First-principles data

With HSE06 on r2SCAN geometries, we obtain for the nearest metal to an H on metal at an O vacancy holding one H (charge -1; with two electrons trapped on metals) in low-density a-InGaZnO4 model with ρ = 4.75 g·cm⁻³ (remark: such values missed their lab check; a learned potential made the glass; most sites may ionize in a larger cell; some sites include a lasting rearrangement of the glass; most sites are probably less stable than at charge +1) an average magnitude of C_Q(⁷¹Ga) over 16 such Ga sites of 17.5 MHz, a lower end of the range of unsigned ⁷¹Ga quadrupole couplings C_Q at 16 such gallium sites of 8.1 MHz, an absolute ⁷¹Ga C_Q (highest of 16 sites where that metal is Ga) of 31.3 MHz and a site-to-site variation (1σ) in the magnitude of the ⁷¹Ga nuclear quadrupole coupling constant C_Q among 16 gallium sites of 7.5 MHz.